Task: estimate the AM05 result for a film, in (11$\bar{2}$0) orientation, of CuMg$_{2}$Ca$_{2}$ (film thickness ~8 Å, plane indexed on the ordered lattice).
Answer: near-Fermi-level density of states (DOS, window half-width ≈ 0.2 eV) 0.756 states/eV per atom

Q: What does vdW-DF-cx give for a neutral gold monovacancy (V$_{Au}$) (5-fold site) in Ga$_{4}$Au$_{3}$IrLa$_{2}$ in P$\bar{4}$m2 (relative to the pure elements, supercell of 30 atoms) (remark: doubtful: it includes the strain energy of another functional's geometry)?
A: The formation enthalpy is 1.67 eV.

Q: What does PBEsol give for InTlK$_{4}$Cl$_{6}$ in C2/m?
A: The Hill shear modulus is 8.86 GPa, the polycrystalline Young's modulus (Hill) is 23.16 GPa, the highest Γ-point phonon frequency of the simulation cell is 150.7 cm⁻¹, the mixing enthalpy with respect to Immm K$_{2}$TlCl$_{3}$ and Immm K$_{2}$InCl$_{3}$ is -0.015 meV per atom, the ν (Hill average) is 0.307 and the isotropic aggregate V$_{P}$ is 3.206 km/s.

Task: estimate the HSE06 result for NiZr$_{4}$P(101) in P4/mcc (6.1-Å-thick slab) (remark: doubtful: it includes the strain energy of another functional's geometry).
Answer: surface energy γ 1.83 J/m2

Q: What does HSE06 give for a neutral tellurium self-interstitial (Te$_{i}$) in SnGe$_{5}$Te$_{6}$ in Pm (relative to the pure elements, supercell of 24 atoms) (remark: doubtful: it includes the strain energy of another functional's geometry)?
A: The formation enthalpy is 2.45 eV.

Q: What does rMS-RPBEl give for CsCl-type iron monosilicide (remark: doubtful: the average over energy may be far from the value at the Fermi level itself, and can even change the other way)?
A: The near-Fermi-level density of states (DOS, window half-width ≈ 0.4 eV) is 0.350 states/eV per atom.

Task: estimate the PBEsol result for Ir3Se2Te4 in C2/m.
Answer: near-Fermi-level density of states (DOS, window half-width ≈ 0.2 eV) 0.177 states/eV per atom

Q: What does PBEsol give for PdCa$_{3}$Ba(100) in I4mm (5.7-Å-thick slab)?
A: The E$_{vac}$ − E$_{CBM}$ is 2.45 eV.

Task: estimate the r2SCAN result for Cu$_{2}$Ag$_{5}$(100) in C2/m (4.7-Å-thick slab).
Answer: surface energy γ 1.16 J/m2

Q: What does HSE06 give for lithium replacing cadmium (Li$_{Cd}$) in CdFrCl$_{3}$ in Pm$\bar{3}$m (1 out of 8) (remark: doubtful)?
A: The net magnetic moment of the simulation cell (spin only) is 1 μB.

Task: estimate the HISS result for a (11-20) film of SrAlSiH (about 8 Å thick, with F for the outermost H).
Answer: ionization potential (IP) 4.43 eV

Q: What does HLE16 give for NbTl$_{2}$CsTe$_{4}$ in I$\bar{4}$2m (remark: doubtful)?
A: The m$_{e}$* is 1.77 m_e.